Calculated properties

formula & space group & functional & remark & result \\
\hline
Rb₃AgMn₂Br₉ & P-3m1 & r2SCAN & - & mean spins with what they induce (Mn) 4.49 μB \\
Ca2BiFeO6 & C2/m & r2SCAN & - & mean spins with what they induce (Fe) 4.84 μB \\
FrEu2Cr2F11 & I4/mmm & r2SCAN+U & - & mean spins with what they induce (Eu) 6.99 μB; mean spins with what they induce (Cr) 2.99 μB \\
Ag₂ZnAuF₆ & P-1 & r2SCAN & - & mean spins with what they induce (Au) 1 μB \\
Ta3VRu4 & Pmmm & r2SCAN & With all its spins parallel, the crystal lies 11 meV per spin above this order in r2SCAN, which is far less than in the model. So its spins don't follow the model, and none of these values can be relied on & mean spins with what they induce (V) 2.64 μB \\
La2Mn2Ge2N & C2/m & r2SCAN & With all its spins parallel, the crystal lies 152 meV per spin above this order in r2SCAN, which is far more than in the model. So its spins don't follow the model, and none of these values can be relied on & mean spins with what they induce (Mn) 3.54 μB \\
Na₂GaCrF₈ & Cmmm & r2SCAN+U & - & mean spins with what they induce (Cr) 3 μB \\
Mg2Nb2MoO8 & C2/c & r2SCAN & - & mean spins with what they induce (Mo) 3.82 μB \\
GdOF & R-3m & r2SCAN & - & mean spins with what they induce (Gd) 7 μB \\
GdBiOSe₂ & P4/nmm & r2SCAN+rVV10 & - & mean spins with what they induce (Gd) 7 μB \\
CrPa₂O₇ & R-3m & r2SCAN & - & mean spins with what they induce (Cr) 2 μB \\
C₂H₁₈MnN₂O₁₂S₂ & P-1 & r2SCAN+U+rVV10 & - & mean spins with what they induce (Mn) 5 μB \\